compound	method	remark	result
gas-phase reaction AlCl2(StBu) → AlCl2(SH) + Me2C=CH2	r²SCAN-D4//PBE0-D3(BJ)	not checked against measurements	reaction enthalpy at 298 K 70.2 kJ/mol
the gas-phase reaction InF3 + H2S → InF2(SH) + HF	CCSD(T)//PBE0-D3(BJ)	not checked against measurements	reaction enthalpy at 298 K -53.2 kJ/mol
gas-phase reaction S(OEt)2 → SH(OEt) + MeCHO	CCSD(T)//PBE0-D3(BJ)	not checked against measurements	reaction enthalpy at 298 K 15.0 kJ/mol
silylation channel of the gas-phase ZrF4 + SiH4 reaction leading to Zr(SiH3)F3 + HF	PBE0-D3(BJ)//ωB97X-D3(BJ)	not checked against measurements	reaction enthalpy at 298 K 211.2 kJ/mol
gas-phase reaction SiCl3(NHtBu) → SiCl3(NH2) + Me2C=CH2	ωB97M-V//PBE0-D3(BJ)	not checked against measurements	reaction enthalpy at 298 K 67.6 kJ/mol; Gibbs energy of reaction at 298 K and 1 bar 11 kJ/mol; Gibbs energy of reaction at 500 K and 1 bar -29 kJ/mol; Gibbs energy of reaction at 700 K and 1 bar -70 kJ/mol
gas-phase reaction Al(C2H5)2Cl → Al(C2H5)Cl + C2H5	ωB97M(2)//PBE0-D3(BJ)	not checked against measurements	reaction enthalpy at 298 K 326.6 kJ/mol
gas-phase reaction Al(C2H5)3 → Al(C2H5) + CH3CH2CH2CH3	PBE0-D3(BJ)	not checked against measurements	reaction enthalpy at 298 K 122.7 kJ/mol; reaction entropy at 298 K and 1 bar 151 J/(mol K)
gas-phase ligand-exchange reaction MoO2F2 + Al(CH3)3 → MoO2(CH3)F + Al(CH3)2F	CCSD(T)//ωB97X-D3(BJ)	not checked against measurements	reaction enthalpy at 298 K -86.3 kJ/mol
gas-phase reaction PdCp(allyl) + H2 → Pd(allyl)H + CpH	r²SCAN-D4//PBE0-D3(BJ)	not checked against measurements	reaction enthalpy at 298 K 139.1 kJ/mol
gas-phase reaction S(NEt2)2 → S(NHEt)(NEt2) + C2H4	r²SCAN-D4//PBE0-D3(BJ)	not checked against measurements	reaction enthalpy at 298 K 81.7 kJ/mol
gas-phase silylation Pt(CH3)3Cp + SiH4 → Pt(SiH3)(CH3)3 + CpH	ωB97M-V//ωB97X-D3(BJ)	not checked against measurements; a species has a lower, rearranged form	reaction enthalpy at 298 K 75.9 kJ/mol; Gibbs energy of reaction at 100 °C and 1 bar 62.0 kJ/mol; Gibbs energy of reaction at 200 °C and 1 bar 58.2 kJ/mol; Gibbs energy of reaction at 300 °C and 1 bar 54.3 kJ/mol; Gibbs energy of reaction at 400 °C and 1 bar 50.5 kJ/mol
gas-phase ligand-exchange reaction SnCl2 + BH3 → SnHCl + BH2Cl	r²SCAN-D4//ωB97X-D3(BJ)	not checked against measurements	reaction enthalpy at 298 K 51.3 kJ/mol